{"formula": "thorium titanium oxide (ThTi2O6)", "sg": "#12", "xc": "r²SCAN+rVV10", "static permittivity": 29.2}
{"formula": "BiSeI", "sg": "#11", "xc": "r²SCAN+rVV10", "static permittivity": 30.3}
{"formula": "cesium mercury bromide (Cs3HgBr5)", "sg": "#140", "xc": "r²SCAN+rVV10", "static permittivity": 7.3}
{"formula": "MgCa3Ge5O14", "sg": "#150", "xc": "DFT-r2SCAN", "static permittivity": 15.8}
{"formula": "beryllium gallium telluride (BeGa2Te4)", "sg": "#82", "xc": "r²SCAN+rVV10", "static permittivity": 11.2}
{"formula": "NaAs3F10", "sg": "P63", "xc": "DFT-r2SCAN", "static permittivity": 7.3}
{"formula": "CaCl2O4", "sg": "#2", "xc": "r²SCAN+rVV10", "static permittivity": 8.4}
{"formula": "beta-PbF2", "xc": "DFT-r2SCAN", "static permittivity": 30.7, "measured": "static permittivity = 29.3 (cubic)"}
{"formula": "AgBTe2", "sg": "I-42d", "xc": "r²SCAN+rVV10", "static permittivity": 11.3}
{"formula": "SbSeI", "sg": "#156", "xc": "r²SCAN+rVV10", "static permittivity": 41.6}
{"formula": "Hf2TiS6", "sg": "P-31m", "xc": "r²SCAN+rVV10", "static permittivity": 40.4}
{"formula": "sodium lithium niobium oxide (Na2LiNb3O9)", "sg": "#158", "xc": "DFT-r2SCAN", "static permittivity": 37.1}
{"formula": "cesium thallium gallium fluoride (Cs2TlGaF6)", "sg": "#225", "xc": "DFT-r2SCAN", "static permittivity": 10.8}
{"formula": "Nowotny–Juza ZnLiP", "xc": "DFT-r2SCAN", "static permittivity": 14.2, "measured": "static permittivity = 9.6 (zincblende)"}
{"formula": "cesium beryllium phosphide (CsBeP)", "sg": "#12", "xc": "DFT-r2SCAN", "static permittivity": 9.4}
{"formula": "sodium zirconium oxide (Na6ZrO5)", "sg": "#107", "xc": "DFT-r2SCAN", "static permittivity": 8.0}